rev-vdW-DF2//r2SCAN+rVV10 run on bare Ru(0001) surface, reaction Ru(tmm)(CO)3 → Ru(tmm)(CO)2* + CO* (Ru(tmm)(CO)3 = tricarbonyl(trimethylenemethane)ruthenium) at a full inhibitor layer of butanoic acid (bound by nPrCOOH → C4H7O2* + ½ H2; 6.3 per nm²), 1.57 nm² cell (remark: not checked against measurements; a surface atom is drawn up, over an unknown barrier; the inhibitors move aside, over an unknown barrier; the top may be a constrained point on the way into the layer) finished: transition-state energy referenced to the reactants at infinite separation = 6.66 eV, increase in TS energy caused by the inhibitor, relative to the uninhibited surface, each at its best site = 10.00 eV
optB88-vdW//r2SCAN+rVV10 run on bare Pt(111) surface, reaction [C4H7O]* + MoO2Cl2 → Cl* + [C4H7O]MoO2Cl* at a full inhibitor layer of butanal (bound by butanal → C4H7O* + ½ H2; 5.4 per nm²), less one molecule per cell,, 1.67 nm² cell (remark: not checked against measurements; the reference layer relaxed to a lower form; the top may be a constrained point on the way into the layer) finished: transition-state energy referenced to the reactants at infinite separation = -0.07 eV
r2SCAN+rVV10 run on pristine (100) surface of TiN, reaction HfCl4 → HfCl3* + Cl* at a full inhibitor layer of acetylacetone (enol) (bound by Hacac → C5H7O2* + ½ H2; 3.4 per nm²), 1.78 nm² cell (remark: not checked against measurements; from a constrained structure, not a true saddle; the top may be a constrained point on the way into the layer) finished: transition-state energy referenced to the reactants at infinite separation = 0.35 eV, increase in TS energy caused by the inhibitor, relative to the uninhibited surface, each at its best site = 2.40 eV
r2SCAN+rVV10 run on bare Cu(111) surface, reaction CoCp(CO)2 → Co(C5H5)(CO)* + CO* (CoCp(CO)2 = dicarbonyl(cyclopentadienyl)cobalt) at a full inhibitor layer of acetylacetone (enol) (bound by Hacac → C5H7O2* + ½ H2; 2.7 per nm²), less one molecule per cell,, 1.48 nm² cell (remark: not checked against measurements; an unconfirmed saddle; the inhibitors move aside, over an unknown barrier) finished: transition-state energy referenced to the reactants at infinite separation = -1.02 eV, barrier height measured from the adsorbed state = 0.23 eV, increase in TS energy caused by the inhibitor, relative to the uninhibited surface, each at its best site = 0.06 eV
optB88-vdW//r2SCAN+rVV10 run on amorphous SiO2 with 4.1 OH per nm², reaction AlHMe2 → AlC2H6* + H* (AlHMe2 = hydridodimethylaluminium) at a full inhibitor layer of (dimethylamino)trimethylsilane (bound by SiMe3(NMe2) + H* → SiC3H9* + C2H7N; 2.8 per nm²), 1.45 nm² cell (remark: not checked against measurements; one patch of a glass that a learned potential made; the slab has a lower form) finished: transition-state energy referenced to the reactants at infinite separation = -0.10 eV, barrier height measured from the adsorbed state = 0.69 eV, increase in TS energy caused by the inhibitor, relative to the uninhibited surface, each at its best site = 0.08 eV, reaction energy before product desorption, relative to the separated reactants = -2.17 eV
r2SCAN+rVV10 run on bare Mo(110) surface, reaction MoF6 → MoF5* + F* at a full inhibitor layer of pyridine (bound by pyridine → C5H4N* + ½ H2; 4.6 per nm²), 1.54 nm² cell (remark: not checked against measurements; from a constrained structure, not a true saddle; the top may be a constrained point on the way into the layer) finished: transition-state energy referenced to the reactants at infinite separation = -1.14 eV, increase in TS energy caused by the inhibitor, relative to the uninhibited surface, each at its best site = 2.24 eV
optB88-vdW//r2SCAN+rVV10 run on amorphous Si3N4 with 4.3×10¹⁴ cm⁻² NH2 and 4.3×10¹⁴ cm⁻² NH, reaction [C2H4S2]H* + Hf(NMe2)4 → [C2H4S2]Hf(NMe2)3* + HNMe2 (Hf(NMe2)4 = tetrakis(dimethylamido)hafnium) at a full inhibitor layer of 1,2-ethanedithiol (bound by ethanedithiol + NH2* → C2H5S2* + NH3; 3.4 per nm²), 1.16 nm² cell (remark: not checked against measurements; its edge-sharing tetrahedra may be unusually reactive; one patch of a glass that a learned potential made; the reference layer relaxed to a lower form; the slab has a lower form; the top may be a constrained point on the way into the layer) finished: transition-state energy referenced to the reactants at infinite separation = -0.84 eV, barrier height measured from the adsorbed state = 0.17 eV
HSE06-D3(BJ)//r2SCAN+rVV10 run on amorphous HfO2 surface with an OH density of 6.7 nm⁻², reaction O-[C3H9Si]* + ZnEt2 → O-ZnEt* + [C3H9Si]Et (ZnEt2 = diethylzinc) at a full inhibitor layer of (dimethylamino)trimethylsilane (bound by SiMe3(NMe2) + H* → SiC3H9* + C2H7N; 2.5 per nm²), 1.19 nm² cell (remark: not checked against measurements; one patch of a glass that a learned potential made) finished: transition-state energy referenced to the reactants at infinite separation = 1.57 eV, barrier height measured from the adsorbed state = 2.24 eV, reaction energy before product desorption, relative to the separated reactants = -0.86 eV, energy of the separated products relative to the separated reactants = 0.10 eV
optB88-vdW//r2SCAN+rVV10 run on bare W(110) surface, reaction MoF6 → MoF5* + F* at a full inhibitor layer of ethanol (bound by EtOH → C2H5O* + ½ H2; 6.7 per nm²), 1.48 nm² cell (remark: not checked against measurements; from a constrained structure, not a true saddle; the top may be a constrained point on the way into the layer) finished: transition-state energy referenced to the reactants at infinite separation = -0.98 eV, increase in TS energy caused by the inhibitor, relative to the uninhibited surface, each at its best site = 1.73 eV
optB88-vdW//r2SCAN+rVV10 run on disordered RuO2 layer on Ru(0001), with 3.8 OH per nm² (a model of ruthenium's native oxide), reaction O-H* + Ti(NMe2)4 → O-Ti(NMe2)3* + HNMe2 (Ti(NMe2)4 = tetrakis(dimethylamido)titanium), 1.57 nm² cell (remark: r2SCAN+rVV10 missed its lab check on barriers; a structure isn't fully relaxed; its electronic state is in doubt; one patch of a glass that a learned potential made) finished: transition-state energy referenced to the reactants at infinite separation = -2.54 eV
optB88-vdW//r2SCAN+rVV10 run on amorphous Al2O3 with 7.2 OH per nm², reaction [C6H6N]* + WOCl4 → Cl* + [C6H6N]WOCl3 at a full inhibitor layer of aniline (bound by aniline + OH* → C6H6N* + H2O; 4.5 per nm²), 1.11 nm² cell (remark: not checked against measurements; from a constrained structure, not a true saddle; one patch of a glass that a learned potential made; the constraint may raise the top; the slab has a lower form) finished: transition-state energy referenced to the reactants at infinite separation = 1.75 eV, barrier height measured from the adsorbed state = 2.43 eV
optB88-vdW//r2SCAN+rVV10 run on pristine (100) surface of TiC, reaction [C4H9S]* + Ru(tmm)(CO)3 → [C4H9S]Ru(tmm)(CO)2* + CO (Ru(tmm)(CO)3 = tricarbonyl(trimethylenemethane)ruthenium) at a full inhibitor layer of butanethiol (bound by BuSH → C4H9S* + H*; 2.5 per nm²), less one molecule per cell,, 1.21 nm² cell (remark: not checked against measurements) finished: transition-state energy referenced to the reactants at infinite separation = 0.13 eV, barrier height measured from the adsorbed state = 1.63 eV, reaction energy before product desorption, relative to the separated reactants = -0.22 eV, energy of the separated products relative to the separated reactants = 0.52 eV